## Sr$_2$NiGe (space group R3m)
r²SCAN+rVV10 results
exfoliation energy (E$_{exf}$): 44.0 meV/Å^2
energy per atom required to isolate a layer from the bulk: 168 meV per atom
work function W of the 2D sheet: 2.86 eV
vertical distance between the top and bottom atoms of a layer: 3.82 Å
monolayer strain on release from the crystal: 2.0 %